Simulation summary

With DFT-r2SCAN, we obtain for amorphous Ca70Mg30 (remark: a learned potential made the glass) a material density of 1.59 g/cm3.